According to r²SCAN, FeAu (space group P4/nmm, #129) has a formation energy of 0.0 eV/atom.

At the r²SCAN level, Zr8Pb5C6 (space group P-6m2, #187) shows a net magnetic moment of 0.0 μB/atom.